clean (110) surface of tungsten, one impact of a neutral 50 eV Ar atom, incident at 30° from the normal, on a line that passes 0.55 Å from W at the top and 0.63 Å from W 2.1 Å below the top, slab at 0 K; r2SCAN molecular dynamics (remark: not checked against measurements; one trajectory, not a mean); number of slab bonds that remain broken: 0.00
clean (0001) face of α-Al2O3, one impact of a neutral 25 eV Ar atom, incident along the normal, aimed at a point 0.1 Å from the highest Al atom, on a line that passes 0.10 Å from Al at the top and 1.61 Å from O 0.1 Å below the top, slab at 0 K; r2SCAN molecular dynamics (remark: not checked against measurements; one trajectory, not a mean); number of slab bonds that remain broken: 0.00